compound & symmetry & theory & result & lab value \\
\hline
Ba5SiO4Cl6 & C2/c & r2SCAN shifted to the HSE06 gap & refractive index at 589 nm in a direction 32° from the a axis 1.75; n (E ∥ b, λ = 589 nm) 1.75; principal refractive index at 589 nm (axis inclined 17° to c) 1.76 & - \\
MnTiVSe4 & Cm & r2SCAN shifted to the HSE06 gap & refractive index at 589 nm for light polarized at 3° to b 2.96; n(589 nm, E ⊥ ab) 3.36; refractive index at 589 nm in a direction 3° from the a axis 3.49 & - \\
cesium ruthenium sulfide (CsRuS2) & C2/m & r2SCAN+rVV10 shifted to the HSE06 gap & refractive index at 589 nm in a direction 10° from the a axis 2.25; n(589 nm) nearly ⊥ ab 2.37; n (E ∥ b, λ = 589 nm) 3.83 & - \\
C7H7N3O & P21/c & r2SCAN+rVV10 shifted to the HSE06 gap & refractive index at 589 nm in a direction 21° from the a axis 1.54; principal refractive index at 589 nm (axis inclined 25° to c) 2.02; n (E ∥ b, λ = 589 nm) 2.02 & - \\
cesium silver neptunium iodide (Cs2AgNpI6) & P-3m1 & r2SCAN+rVV10 shifted to the HSE06 gap & refractive index perpendicular to the c axis at 589 nm 2.01; index of refraction for c-polarized light (589 nm) 2.04 & - \\
yttrium chromium oxide (Y2CrO6) & C2/c & r2SCAN shifted to the HSE06 gap & n (E ∥ b, λ = 589 nm) 2.30; principal refractive index at 589 nm (axis inclined 3° to c) 2.30; refractive index (589 nm, nearly ⊥ bc plane) 2.37 & - \\
potassium molybdenum chloride (KMoCl6) & Cm & r2SCAN+U+rVV10 shifted to the HSE06 gap & refractive index at 589 nm for light polarized at 33° to b 2.65; principal refractive index at 589 nm (axis inclined 33° to c) 2.68; refractive index at 589 nm in a direction 38° from the a axis 3.37 & - \\
magnesium vanadium tungsten oxide (Mg2VWO6) & P21/c & r2SCAN+U shifted to the HSE06 gap & n (E ∥ b, λ = 589 nm) 2.06; refractive index at 589 nm in a direction 24° from the a axis 2.05; principal refractive index at 589 nm (axis inclined 58° to c) 2.40 & - \\
C6H11Cd2Cl5N2O3 & P-1 & r2SCAN+rVV10 shifted to the HSE06 gap & refractive index at 589 nm in a direction 41° from the a axis 1.69; principal refractive index at 589 nm (axis inclined 37° to c) 1.74; refractive index at 589 nm for light polarized at 24° to b 1.78 & - \\
cesium mercury chloride (Cs3Hg2Cl7) & I4/mmm & r2SCAN+rVV10 shifted to the HSE06 gap & refractive index perpendicular to the c axis at 589 nm 1.95; index of refraction for c-polarized light (589 nm) 1.94 & - \\
B2BaO6Zr & R-3 & r2SCAN shifted to the HSE06 gap & refractive index perpendicular to the c axis at 589 nm 1.82; index of refraction for c-polarized light (589 nm) 1.73 & - \\
chromatite (CaCrO4) & - & r2SCAN shifted to the HSE06 gap & refractive index perpendicular to the c axis at 589 nm 2.09; index of refraction for c-polarized light (589 nm) 2.21 & - \\
Na2USiO6 & I41/acd & r2SCAN shifted to the HSE06 gap & refractive index perpendicular to the c axis at 589 nm 1.80; index of refraction for c-polarized light (589 nm) 1.76 & - \\
thallium bismuth cobalt chloride (TlBiCoCl6) & P312 & r2SCAN+U+rVV10 shifted to the HSE06 gap & refractive index perpendicular to the c axis at 589 nm 2.01; index of refraction for c-polarized light (589 nm) 1.97 & - \\
Li2CaGeBr6 & C2/c & r2SCAN+rVV10 shifted to the HSE06 gap & refractive index at 589 nm in a direction 9° from the a axis 1.97; n (E ∥ b, λ = 589 nm) 1.98; n(589 nm) nearly ⊥ ab 2.02 & - \\
potassium samarium hafnium sulfide (K3Sm3HfS8) & R-3m & r2SCAN+rVV10 shifted to the HSE06 gap & refractive index perpendicular to the c axis at 589 nm 2.41; index of refraction for c-polarized light (589 nm) 2.19 & - \\
C4H4MnN8O2 & P21/c & r2SCAN+rVV10 shifted to the HSE06 gap & refractive index at 589 nm in a direction 35° from the a axis 1.79; n (E ∥ b, λ = 589 nm) 2.52; principal refractive index at 589 nm (axis inclined 45° to c) 3.93 & - \\
CuMgSi2O6 & C2/c & r2SCAN shifted to the HSE06 gap & refractive index at 589 nm in a direction 36° from the a axis 1.67; n (E ∥ b, λ = 589 nm) 1.69; principal refractive index at 589 nm (axis inclined 51° to c) 1.74 & - \\
potassium neodymium yttrium sulfide (K2NdYS4) & P2/m & r2SCAN+rVV10 shifted to the HSE06 gap & n(589 nm, E ⊥ ab) 2.17; n (E ∥ b, λ = 589 nm) 2.31; na(589 nm) 2.31 & - \\
Cs2O6PdSe2 & C2/m & r2SCAN shifted to the HSE06 gap & refractive index at 589 nm in a direction 51° from the a axis 1.77; principal refractive index at 589 nm (axis inclined 20° to c) 1.79; n (E ∥ b, λ = 589 nm) 1.99 & - \\
K2ZrSi3O9 & P63/m & r2SCAN shifted to the HSE06 gap & refractive index perpendicular to the c axis at 589 nm 1.63; index of refraction for c-polarized light (589 nm) 1.66 & refractive index = 1.625 (wadeite, at 589 nm, in the basal plane), refractive index = 1.653 (wadeite, at 589 nm, along c) \\
FeK2O8P2 & P-3 & r2SCAN+U shifted to the HSE06 gap & refractive index perpendicular to the c axis at 589 nm 1.70; index of refraction for c-polarized light (589 nm) 2.41 & - \\
potassium calcium chloride (K2Ca3Cl8) & C2/m & r2SCAN+rVV10 shifted to the HSE06 gap & refractive index (589 nm, nearly ⊥ bc plane) 1.60; principal refractive index at 589 nm (axis inclined 6° to c) 1.60; n (E ∥ b, λ = 589 nm) 1.61 & - \\
potassium calcium ruthenium chloride (KCaRuCl6) & P-31c & r2SCAN+rVV10 shifted to the HSE06 gap & refractive index perpendicular to the c axis at 589 nm 1.84; index of refraction for c-polarized light (589 nm) 1.81 & - \\